Calculated properties

Compound & Symmetry & System & Functional & Remark & Computed lowest direct bandgap [eV] \\
\hline
In3Ga3SSe5 & Cm & +1% biaxial strain in the (001) plane & r2SCAN+D3(BJ) & - & 1.144 \\
Sr4Sb2O & I4mm & - & TM & doubtful & 1.113 \\